AuHg₅ (P2₁/m, #11) by DFT (r2SCAN) → average distance from the Hg site to its 12 nearest neighbors 3.349 Å
Ta₂Pd₄Hg₃ (C2/m, #12) by DFT-PBEsol → average distance from the Hg site to its 12 nearest neighbors 2.892 Å